Calculated properties

Task: estimate the HSE06 on r2SCAN geometries result for an In atom (bonded to 5 O and 1 H; to 6 O without the defect; 2.05 Å from the defect) at an O vacancy holding one H (charge -1; as H on metal; the missing O was bonded to 3 In and 1 Ga; nearest metals In at 2.1 Å, Ga at 2.2 Å, In at 2.5 Å, In at 2.7 Å and In at 3.7 Å) in amorphous InGaO_x (In/Ga = 3/1) (remark: such values missed their lab check, which had only other elements; a learned potential made the glass; it may ionize in a larger cell; metals trap two of the electrons, and in HSE06 such forms are almost never as stable as charge +1).
Answer: ¹¹⁵In C_Q 227 MHz

Q: What does LAK on r2SCAN geometries give for an In atom (bonded to 5 O; 3.74 Å from the defect) at an O vacancy (charge 0; the missing O was bonded to 1 In, 1 Ga and 2 Zn; nearest metals Ga at 1.5 Å, Zn at 1.5 Å, In at 2.2 Å, Zn at 2.5 Å and Zn at 3.6 Å) in a-InGaZnO₄ (cooling rate 3 K/ps) (remark: such values missed their lab check, which had only other elements; a learned potential made the glass)?
A: The ¹¹⁵In C_Q is 339 MHz.

Q: What does r2SCAN meta-GGA give for an In atom (bonded to 5 O; 3.81 Å from the defect) at an O vacancy (charge 0; the missing O was bonded to 2 In and 2 Zn; nearest metals In at 1.8 Å, In at 2.2 Å, Zn at 2.4 Å, Zn at 3.0 Å and Zn at 3.4 Å) in amorphous multicomponent oxide with In, Ga and Zn cations in a mole ratio of 1:1:4 (remark: such values missed their lab check, which had only other elements; a learned potential made the glass; it may ionize in a larger cell)?
A: The ¹¹⁵In C_Q is -187 MHz and the asymmetry ηQ of the quadrupole coupling tensor is 0.72.

Task: estimate the HSE06 on r2SCAN geometries result for an In atom (bonded to 5 O; 3.80 Å from the defect) at an O vacancy (charge +2; the missing O was bonded to 4 Zn; nearest metals Zn at 2.4 Å, Zn at 2.5 Å, Zn at 2.5 Å, Zn at 2.6 Å and Zn at 2.8 Å) in amorphous InZnO_x (In/Zn = 1/3) (remark: such values missed their lab check, which had only other elements; a learned potential made the glass).
Answer: ¹¹⁵In C_Q 172 MHz

Q: What does LAK on r2SCAN geometries give for an In atom (neighbours O at 2.08, 2.09, 2.23 and 2.37 Å; H at 1.73 Å; nearest metal Zn at 2.87 Å; 1.73 Å from the defect) at an O vacancy holding two H (charge 0; as two H on metals; the missing O was bonded to 1 In and 3 Zn; nearest metals Zn at 1.8 Å, In at 2.1 Å, Zn at 2.1 Å, Zn at 2.6 Å and Zn at 3.5 Å) in amorphous multicomponent oxide with In, Ga and Zn cations in a mole ratio of 1:1:2 (remark: such values missed their lab check, which had only other elements; a learned potential made the glass)?
A: The ¹¹⁵In C_Q is -337 MHz and the asymmetry ηQ of the quadrupole coupling tensor is 0.73.

Q: What does r2SCAN meta-GGA give for an In atom (bonded to 5 O; 3.90 Å from the defect) at an O vacancy (charge 0; the missing O was bonded to 3 In; nearest metals In at 1.9 Å, In at 2.4 Å, In at 3.1 Å, In at 3.7 Å and In at 3.8 Å) in a-In₂O₃ (remark: such values missed their lab check, which had only other elements; a learned potential made the glass; the structure isn't a minimum in HSE06; it may ionize in a larger cell; includes a lasting rearrangement of the glass)?
A: The ¹¹⁵In C_Q is -227 MHz and the asymmetry ηQ of the quadrupole coupling tensor is 0.51.

Q: What does LAK on r2SCAN geometries give for an In atom (bonded to 5 O at 2.05 to 2.18 Å) in amorphous multicomponent oxide with In, Ga and Zn cations in a mole ratio of 1:2:1 (non-defective cell, melt-quench realization 4) (remark: such values missed their lab check, which had only other elements; a learned potential made the glass; the sign means little, as η is near 1)?
A: The ¹¹⁵In C_Q is -102 MHz.

Q: What does r2SCAN meta-GGA give for an In atom (bonded to 6 O; to 5 O without the defect; 3.17 Å from the defect) at interstitial H (charge -1; as a hydroxyl; nearest metals In at 2.7 Å, In at 2.8 Å, In at 2.9 Å, Ga at 2.9 Å and Ga at 2.9 Å) in amorphous multicomponent oxide with In, Ga and Zn cations in a mole ratio of 2:1:1 (remark: such values missed their lab check, which had only other elements; a learned potential made the glass; metals trap two of the electrons, and in HSE06 such forms are almost never as stable as charge +1; includes a lasting rearrangement of the glass)?
A: The ¹¹⁵In C_Q is -91 MHz and the asymmetry ηQ of the quadrupole coupling tensor is 0.76.

Q: What does LAK on r2SCAN geometries give for an In atom (bonded to 6 O; 2.77 Å from the defect) at interstitial H (charge -1; as a hydroxyl; nearest metals Zn at 2.3 Å, In at 2.5 Å, In at 2.6 Å, In at 2.6 Å and In at 2.8 Å) in amorphous multicomponent oxide with In, Ga and Zn cations in a mole ratio of 4:1:1 (remark: such values missed their lab check, which had only other elements; a learned potential made the glass; it may ionize in a larger cell; metals trap two of the electrons, and in HSE06 such forms are almost never as stable as charge +1)?
A: The ¹¹⁵In C_Q is 227 MHz.

Task: estimate the LAK on r2SCAN geometries result for an In atom (bonded to 5 O; 2.54 Å from the defect) at an O vacancy (charge +2; the missing O was bonded to 3 In; nearest metals In at 2.5 Å, In at 2.5 Å, In at 2.5 Å, In at 3.3 Å and Zn at 3.4 Å) in amorphous multicomponent oxide with In, Ga and Zn cations in a mole ratio of 2:1:2 (remark: such values missed their lab check, which had only other elements; a learned potential made the glass; includes a lasting rearrangement of the glass).
Answer: ¹¹⁵In C_Q 199 MHz

Task: estimate the HSE06 on r2SCAN geometries result for an In atom (bonded to 5 O; 3.37 Å from the defect) at an O vacancy (charge +2; the missing O was bonded to 4 In; nearest metals In at 2.3 Å, In at 2.4 Å, In at 2.4 Å, In at 2.8 Å and In at 3.4 Å) in amorphous multicomponent oxide with In, Ga and Zn cations in a mole ratio of 10:1:1 (remark: such values missed their lab check, which had only other elements; a learned potential made the glass; the sign means little, as η is near 1).
Answer: ¹¹⁵In C_Q 161 MHz

Task: estimate the HSE06 on r2SCAN geometries result for an In atom (bonded to 5 O; 3.36 Å from the defect) at interstitial H (charge +1; as a hydroxyl; nearest metals Zn at 2.2 Å, Ga at 2.5 Å, In at 2.7 Å, In at 2.7 Å and In at 2.7 Å) in amorphous In-Ga-Zn oxide (In:Ga:Zn = 5:1:3) (remark: such values missed their lab check, which had only other elements; a learned potential made the glass; the structure isn't a minimum in HSE06).
Answer: ¹¹⁵In C_Q -230 MHz

Q: What does HSE06 on r2SCAN geometries give for an In atom (bonded to 6 O at 2.10 to 2.26 Å) in amorphous InGaO_x (In/Ga = 1/1) (non-defective cell, melt-quench realization 1) (remark: such values missed their lab check, which had only other elements; a learned potential made the glass)?
A: The ¹¹⁵In C_Q is 226 MHz.

Task: estimate the HSE06 on r2SCAN geometries result for an In atom (bonded to 6 O; 3.40 Å from the defect) at an O vacancy (charge +2; the missing O was bonded to 3 In; nearest metals In at 2.1 Å, In at 2.6 Å, In at 3.4 Å, In at 3.5 Å and In at 3.5 Å) in amorphous InZnO_x (In/Zn = 2/1) (remark: such values missed their lab check, which had only other elements; a learned potential made the glass).
Answer: ¹¹⁵In C_Q -280 MHz

Task: estimate the r2SCAN with semicore states result for an In atom (bonded to 5 O at 2.05 to 2.34 Å) in amorphous multicomponent oxide with In, Ga and Zn cations in a mole ratio of 3:1:2 (non-defective cell, melt-quench realization 6) (remark: such values missed their lab check, which had only other elements; a learned potential made the glass).
Answer: ¹¹⁵In C_Q -232 MHz

Q: What does r2SCAN meta-GGA give for an In atom (bonded to 5 O; to 6 O without the defect; 2.25 Å from the defect) at an O vacancy (charge +2; the missing O was bonded to 3 In; nearest metals In at 2.0 Å, In at 2.3 Å, In at 2.7 Å, In at 3.2 Å and In at 3.3 Å) in amorphous InZnO_x (In/Zn = 5/1) (remark: such values missed their lab check, which had only other elements; a learned potential made the glass)?
A: The ¹¹⁵In C_Q is -139 MHz and the asymmetry ηQ of the quadrupole coupling tensor is 0.81.

Q: What does r2SCAN meta-GGA give for an In atom (bonded to 6 O; 3.87 Å from the defect) at an O vacancy holding one H (charge +1; as H on metal; the missing O was bonded to 1 In, 1 Ga and 2 Zn; nearest metals Zn at 1.8 Å, Zn at 2.1 Å, In at 2.5 Å, Ga at 2.9 Å and Zn at 3.4 Å) in amorphous In-Ga-Zn oxide (In:Ga:Zn = 4:2:3) (remark: such values missed their lab check, which had only other elements; a learned potential made the glass)?
A: The ¹¹⁵In C_Q is -155 MHz and the asymmetry ηQ of the quadrupole coupling tensor is 0.81.

Task: estimate the LAK on r2SCAN geometries result for an In atom (bonded to 6 O; 2.60 Å from the defect) at interstitial H (charge +1; as a hydroxyl; nearest metals Zn at 2.4 Å, Zn at 2.6 Å, In at 2.6 Å, In at 2.8 Å and In at 3.0 Å) in amorphous InZnO_x (In/Zn = 1/1) (remark: such values missed their lab check, which had only other elements; a learned potential made the glass).
Answer: ¹¹⁵In C_Q -139 MHz

Q: What does HSE06 on r2SCAN geometries give for an In atom (bonded to 6 O; 3.82 Å from the defect) at an O vacancy (charge +2; the missing O was bonded to 3 In and 2 Zn; nearest metals Zn at 2.2 Å, In at 2.4 Å, In at 2.4 Å, Zn at 2.4 Å and In at 2.6 Å) in amorphous In-Zn oxide (In:Zn = 1:2) (remark: such values missed their lab check, which had only other elements; a learned potential made the glass)?
A: The ¹¹⁵In C_Q is 59 MHz.

Q: What does HSE06 on r2SCAN geometries give for an In atom (with a share of the trapped electrons; neighbours O at 2.13, 2.21, 2.25, 2.37 and 2.45 Å; nearest metal Ga at 2.59 Å; 3.74 Å from the defect) at interstitial H (charge -1; as a hydroxyl; nearest metals Zn at 2.3 Å, Zn at 2.4 Å, Ga at 2.7 Å, Zn at 2.7 Å and Ga at 2.7 Å) in amorphous In-Ga-Zn oxide (In:Ga:Zn = 2:2:1) (remark: such values missed their lab check, which had only other elements; a learned potential made the glass; the structure isn't a minimum in HSE06; metals trap two of the electrons, and in HSE06 such forms are almost never as stable as charge +1)?
A: The ¹¹⁵In C_Q is 306 MHz and the asymmetry ηQ of the quadrupole coupling tensor is 0.69.

Task: estimate the HSE06 on r2SCAN geometries result for an In atom (with a share of the trapped electrons; neighbours O at 2.14, 2.18, 2.19, 2.22 and 2.38 Å; nearest metal Ga at 2.68 Å; 1.9 Å from the defect) at an O vacancy (charge 0; the missing O was bonded to 2 In and 2 Ga; nearest metals Ga at 1.5 Å, In at 1.9 Å, In at 2.3 Å, Ga at 2.5 Å and Ga at 3.4 Å) in amorphous In-Ga oxide (In:Ga = 1:2) (remark: such values missed their lab check, which had only other elements; a learned potential made the glass).
Answer: ¹¹⁵In C_Q -280 MHz and asymmetry ηQ of the quadrupole coupling tensor 0.51

Q: What does HSE06 on r2SCAN geometries give for an In atom (bonded to 5 O; 3.78 Å from the defect) at an O vacancy (charge 0; the missing O was bonded to 4 Zn; nearest metals Zn at 1.7 Å, Zn at 1.9 Å, Zn at 2.1 Å, Zn at 2.8 Å and Zn at 2.9 Å) in amorphous InZnO_x (In/Zn = 1/5) (remark: such values missed their lab check, which had only other elements; a learned potential made the glass; it may ionize in a larger cell)?
A: The ¹¹⁵In C_Q is -154 MHz.

Q: What does r2SCAN with semicore states give for an In atom (bonded to 6 O at 2.06 to 2.33 Å) in amorphous multicomponent oxide with In, Ga and Zn cations in a mole ratio of 5:1:6 (non-defective cell, melt-quench realization 1) (remark: such values missed their lab check, which had only other elements; a learned potential made the glass)?
A: The ¹¹⁵In C_Q is -181 MHz.